Simulation summary

When YGaPo2 in R-3m is calculated with r2SCAN+rVV10 shifted to the HSE06 gap, the long-wavelength refractive index is 3.59, the high-frequency relative permittivity is 12.9, the real part of the complex refractive index at 589 nm is 4.84, the long-wavelength refractive-index anisotropy is 0.015, the optical birefringence at 589 nm is 0.022 and the photon energy at which the direct absorption coefficient reaches 1 μm⁻¹ is 1.67 eV. We ran DFT-r2SCAN on Ca2AuSi3 in Fmmm and found that its unscreened plasma energy of the conduction electrons is 2.05 eV, its lowest principal unscreened plasma frequency is 1.68 eV, its lowest plasmon frequency is 13.48 eV, its solar absorptance αs (opaque) is 58 %, its T_lum (film thickness 10 nm) is 24 % and its hyperbolic bandwidth is 0.00 eV. We ran DFT-r2SCAN on Ba2Zn2Sn3 in Cmcm and found that its formation energy from the elements is -0.5 eV atom⁻¹. When LaAg6Al6 in Immm is calculated with DFT-r2SCAN (remark: metallic, and in good metals electrons carry most of the heat), the B/G is 2.24, the vl is 4.73 km/s, the transverse sound velocity is 2.50 km/s, the average acoustic velocity is 2.80 km/s, the TD is 319 K and the minimum lattice thermal conductivity κ_min is 0.79 W/m·K.